formula; space group; functional; result
tetragonal PtPdNiCr; I-4m2; r2SCAN with spin–orbit coupling; "orbital contribution to the Cr magnetic moment with spins oriented along the c axis 0.020 Bohr magnetons; m_orb(Cr) for M ∥ [1 −1 0] 0.031 Bohr magnetons; m_orb(Ni) for M ∥ [1 −1 0] 0.043 Bohr magnetons"
Mo2NiPd6; Fmmm; r2SCAN with spin–orbit coupling; "orbital contribution to the Mo magnetic moment with spins oriented along the c axis 0.002 Bohr magnetons; orbital magnetic moment of molybdenum with spins along the b axis 0.004 Bohr magnetons"
tetragonal IrFeMn6; P4/mmm; r2SCAN with spin–orbit coupling; "m_orb(Fe) for M ∥ [110] 0.038 Bohr magnetons; m_orb(Ir) for M ∥ [110] 0.023 Bohr magnetons; m_orb(Fe) for M ∥ [1 −1 0] 0.050 Bohr magnetons; m_orb(Ir) for M ∥ [1 −1 0] 0.028 Bohr magnetons"
monoclinic FeSr2GeN; P2_1/m; r2SCAN with spin–orbit coupling; "mL(Fe) with the spin axis along [1 0 −0.37] 0.071 Bohr magnetons; mL(Ge) with the spin axis along [1 0 −0.37] 0.000 Bohr magnetons; mL(N) with the spin axis along [1 0 −0.37] -0.002 Bohr magnetons; orbital magnetic moment of iron with spins along the b axis 0.033 Bohr magnetons; orbital magnetic moment of germanium with spins along the b axis 0.011 Bohr magnetons; orbital magnetic moment of nitrogen with spins along the b axis 0.007 Bohr magnetons"
AgCrS2; R3m; r2SCAN with spin–orbit coupling; "orbital contribution to the Cr magnetic moment with spins oriented along the c axis -0.016 Bohr magnetons; orbital moment of Cr for a-axis magnetisation -0.020 Bohr magnetons"
trigonal Mn2PbRb3Br9; P-3m1; r2SCAN with spin–orbit coupling; "orbital contribution to the Mn magnetic moment with spins oriented along the c axis 0.014 Bohr magnetons; orbital moment of Mn for a-axis magnetisation 0.014 Bohr magnetons"
MoMnGa; I4mm; r2SCAN with spin–orbit coupling; "orbital contribution to the Mo magnetic moment with spins oriented along the c axis 0.013 Bohr magnetons; orbital contribution to the Mn magnetic moment with spins oriented along the c axis 0.021 Bohr magnetons; orbital contribution to the Ga magnetic moment with spins oriented along the c axis -0.002 Bohr magnetons; orbital moment of Mo for a-axis magnetisation 0.006 Bohr magnetons; orbital moment of Mn for a-axis magnetisation 0.021 Bohr magnetons; orbital moment of Ga for a-axis magnetisation -0.001 Bohr magnetons"
CoPd4Pt5; P4/mmm; r2SCAN with spin–orbit coupling; "orbital contribution to the Co magnetic moment with spins oriented along the c axis 0.082 Bohr magnetons; m_orb(Co) for M ∥ [110] 0.044 Bohr magnetons"
orthorhombic CrRa2F6; Cmce; r2SCAN with spin–orbit coupling; orbital magnetic moment of chromium with spins along the b axis -0.014 Bohr magnetons
orthorhombic AlFe; Imma; r2SCAN with spin–orbit coupling; "orbital moment of Fe for a-axis magnetisation 0.060 Bohr magnetons; mL(Fe) with the spin axis along [0 1 0.46] 0.052 Bohr magnetons"
rhombohedral Ru4FeV3; R-3m; r2SCAN with spin–orbit coupling; "orbital contribution to the Fe magnetic moment with spins oriented along the c axis 0.071 Bohr magnetons; orbital moment of Fe for a-axis magnetisation 0.063 Bohr magnetons"
tetragonal Pd2FeV; P4/mmm; r2SCAN with spin–orbit coupling; "orbital contribution to the Fe magnetic moment with spins oriented along the c axis 0.056 Bohr magnetons; orbital moment of Fe for a-axis magnetisation 0.053 Bohr magnetons; orbital moment of Pd for a-axis magnetisation 0.017 Bohr magnetons"
orthorhombic CrCs2I2Cl2; Cmce; r2SCAN with spin–orbit coupling; "orbital magnetic moment of chromium with spins along the b axis 0.008 Bohr magnetons; orbital magnetic moment of iodine with spins along the b axis 0.012 Bohr magnetons; orbital contribution to the Cr magnetic moment with spins oriented along the c axis 0.008 Bohr magnetons; orbital contribution to the I magnetic moment with spins oriented along the c axis 0.012 Bohr magnetons"
MoFeCoNi; I-4m2; r2SCAN with spin–orbit coupling; "orbital contribution to the Mo magnetic moment with spins oriented along the c axis 0.019 Bohr magnetons; orbital moment of Mo for a-axis magnetisation 0.007 Bohr magnetons; orbital moment of Fe for a-axis magnetisation 0.044 Bohr magnetons"
tetragonal CoFeTi2; P4/mmm; r2SCAN with spin–orbit coupling; "orbital contribution to the Ti magnetic moment with spins oriented along the c axis -0.015 Bohr magnetons; orbital contribution to the Fe magnetic moment with spins oriented along the c axis 0.024 Bohr magnetons; orbital moment of Ti for a-axis magnetisation -0.015 Bohr magnetons; orbital moment of Fe for a-axis magnetisation 0.024 Bohr magnetons"
tetragonal Ga3Ir2Co; P4/mmm; r2SCAN with spin–orbit coupling; "orbital contribution to the Ir magnetic moment with spins oriented along the c axis 0.008 Bohr magnetons; orbital moment of Ir for a-axis magnetisation 0.000 Bohr magnetons"